Calculated properties

At the HSE06-D3(BJ)//r2SCAN+rVV10 with a ωB97M-V cluster correction level, the etch step (*O)SiF3 + F(g) → *O• + SiF4(g) (F• breaking the last Si-O back bond, from the Si side; once the site has reacted with 2 HF) on F-covered amorphous SiO2 (4.1 F atoms/nm²) (initial bond lengths at one Si site: Si–F 1.56, 1.57, 1.57 Å, Si–O 1.60 Å, cell area 1.45 nm²) (remark: not checked against measurements; one patch of a glass that a learned potential made; one site of one small amorphous model; the surface is metastable, as it has a lower form) shows an adsorption energy before reaction (negative if bound) of -0.04 eV, a reaction energy (from the separated reactants to the separated products) of -0.34 eV, a reaction energy (from the separated reactants to the adsorbed products, before desorption) of -0.79 eV and a desorption energy of the gaseous product of 0.45 eV.

At the HSE06-D3(BJ)//r2SCAN+rVV10 level, the etch step (*Si)3Si(OH) + HF(g) → (*Si)2SiF(OH) + *SiH (HF breaking the Si-Si back bond) on Si(111), with one OH on each top Si atom (1.15 nm² cell) (remark: not checked against measurements) shows an adsorption energy before reaction (negative if bound) of -0.74 eV and a reaction energy (from the separated reactants to the product) of -0.57 eV.